DFT results

Within r2SCAN+rVV10, cubic LiMn3Pt4Sn4 in P-43m is found to have a density of states within about 0.4 eV of the Fermi level of 0.494 states/eV per atom, a spin polarisation near the Fermi level of -14.76 %, a largest spin moment on one atom of 4.157 μB and an energy of mixing from LiPtSn and MnPtSn in the F-43m structure of 2.891 meV/atom.
A Ge substitutional on Ga in hexagonal C2GaTa4Zn in P-6m2 (1 out of 4) was studied in r2SCAN+rVV10, where its density of states within about 0.4 eV of the Fermi level equals 0.362 states/eV per atom.
Within DFT-LDA, Sc7MoN8 in P4/mmm (far pair) is found to have a density of states within about 0.4 eV of the Fermi level of 0.204 states/eV per atom.
A Ru substitutional on Co in orthorhombic CoNiSi4 in Pmmn (1 out of 4) was studied in r²SCAN, where its density of states within about 0.4 eV of the Fermi level equals 0.217 states/eV per atom.
Within HSE, a Sn substitutional on Sb in tetragonal Au4Ba2Ga3Sb in P-4m2 (1 out of 4) is found to have a density of states within about 0.4 eV of the Fermi level of 0.397 states/eV per atom.
Within r2SCAN+SOC, an Au substitutional on Pd (next to 3 Ga, 4 Pd, 3 Sc and 1 Zr) in hexagonal Ga2Pd4ScZr in P-6m2 (1 out of 16) is found to have a density of states within about 0.4 eV of the Fermi level of 0.521 states/eV per atom.
Within r2SCAN+SOC, neutral interstitial Sr in rhombohedral IrSr2Zn in R3m (cell size N_atoms = 28) is found to have a density of states within about 0.4 eV of the Fermi level of 0.601 states/eV per atom.
orthorhombic AuCaSi3Sr in Fmmm was studied in r²SCAN, where its density of states within about 0.4 eV of the Fermi level equals 0.192 states/eV per atom.